{"formula": "zinc-blende mercury sulfide", "xc": "HSE06 with spin–orbit coupling", "σ/τ (undoped, 300 K) [×10¹⁸ per Ω m s]": 0.0015, "σ/τ (undoped, 600 K) [×10¹⁸ per Ω m s]": 0.13, "σ/τ (undoped, 900 K) [×10¹⁸ per Ω m s]": 0.68}
{"formula": "BiCrTe2", "sg": "R-3m, rhombohedral", "xc": "r2SCAN with spin–orbit coupling", "magnetic anisotropy energy density [MJ/m³]": -0.41, "magnetic anisotropy ΔE [meV per magnetic atom]": -0.30}